Simulation summary

MnRhCoAl (P-42m) | r2SCAN | energy relative to the F-43m ordering: 21.12 meV per atom | Poisson's ratio (Voigt–Reuss–Hill average): 0.257 | polycrystalline longitudinal sound velocity: 6.121 km s⁻¹ | transverse elastic wave velocity in the polycrystal: 3.503 km s⁻¹ | θD from the mean sound velocity: 496.8 K
tetragonal NaCaIrH6 (No. 129) | HSEsol (remark: doubtful: it includes the strain energy of another functional's geometry) | energy relative to the F-43m ordering: 6.874 meV per atom
tetragonal MnIrCoAl (No. 93) | PBEsol | energy relative to the F-43m ordering: 31.34 meV per atom | Poisson's ratio (Voigt–Reuss–Hill average): 0.309 | polycrystalline longitudinal sound velocity: 5.685 km s⁻¹ | transverse elastic wave velocity in the polycrystal: 2.988 km s⁻¹ | θD from the mean sound velocity: 429.4 K
LiZrIrSn (P-43m) | LDA (remark: doubtful: it includes the strain energy of another functional's geometry) | energy relative to the F-43m ordering: 280.5 meV per atom